formula; space group; functional; rigidity modulus [GPa]; Young's modulus [GPa]
tetragonal BiY2O2; I4/mmm; r2SCAN; 36; 94
orthorhombic RbGeSbO5; Pna2_1; r2SCAN; 49; 123
Cs2NaGaOS2; P21/c; r2SCAN; 10; 25
orthorhombic CdCsSbTe3; Cmcm; r2SCAN; 13; 31
Os4AlSi3; P4/mmm; PBEsol; 123; 324
monoclinic HfSi2O3N2; Cm; r2SCAN; 65; 167
rhombohedral C2F6; R-3; r2SCAN+rVV10; 6; 16
TlPb6BiNiSi6O21; P-1; r2SCAN; 30; 73